DFT results

Q: What does r²SCAN with a full core hole give for the mean spectrum of 32 random O atoms in amorphous InGaZnO4 generated with a cooling rate of 3 K/ps (defect-free, 1 eV broadening, energy axis calibrated against the measured ZnO peak) (remark: such values missed their lab check; a learned potential made the glass)?
A: The E_onset (O K-edge, σ = 0.25 Mb) is 532.12 eV, the O K-edge XAS intensity-weighted average energy (IWAE, 528–548 eV) is 538.52 eV and the position of the only O K-edge absorption peak is 534.4 eV.